DFT results

According to LDA, hexagonal MgPbSSe (#187) (remark: doubtful) has an average electron effective mass of 0.72 m0.

At the AM05 level, monoclinic Sr2LuSbO6 (#12) shows an average electron effective mass of 0.40 m0.